{"formula": "Al₆PtPd₂(100)", "sg": "#1", "xc": "RPA, on RPBE's structures", "E_ads^RPA(CO) [eV]": -0.56}
{"formula": "SnGa₄PdPa(001)", "sg": "#25", "xc": "RPA, on RPBE's structures", "E_ads^RPA(CO) [eV]": -0.67}
{"formula": "CuRuTi₂(100)", "sg": "#123", "case": "sites: 2", "xc": "RPA, on RPBE's structures", "E_ads^RPA(CO) [eV]": -1.90}
{"formula": "ordered Hf₀.₂₅Ti₀.₇₅Ru(110)", "sg": "#229", "case": "sites: 2", "xc": "RPA, on RPBE's structures", "E_ads^RPA(CO) [eV]": -1.87}
{"formula": "Pb₂AuRh(11-20)", "sg": "#164", "case": "sites: 2", "xc": "RPA, on RPBE's structures", "E_ads^RPA(CO) [eV]": -0.86}
{"formula": "HfNbC2", "sg": "R-3m", "case": "(10-14) surface, sites: 2", "xc": "RPA, on RPBE's structures", "E_ads^RPA(CO) [eV]": -0.54}